Formula & Functional & Remark & per-path rate constant for adatom hopping on the terrace at 25 °C [s⁻¹] & per-path rate constant for adatom hopping on the terrace at 100 °C [s⁻¹] & per-path rate constant for adatom hopping on the terrace at 250 °C [s⁻¹] & per-path rate constant for adatom hopping on the terrace at 400 °C [s⁻¹] \\
\hline
a single Cu adatom at a close-packed step, with Ti in every second site of its edge, of Cu(100) & transition-state theory on r2SCAN+rVV10 with PBEsol's prefactor & this method missed its lab check on barriers; the added element's arrangement is assumed & 35 & 5700 & 1.9e+06 & 4.8e+07 \\
isolated Rh adatom at an In-alloyed B-type step edge on Rh(111) (In in alternate edge sites) & transition-state theory on RPBE with PBEsol's prefactor & the same calculation in r2SCAN+rVV10 missed its lab check on barriers; the adatom is metastable, as it's lower once it enters or rearranges the surface; the added element's arrangement is assumed & 2.2e+09 & 8.8e+09 & 4.3e+10 & 1e+11 \\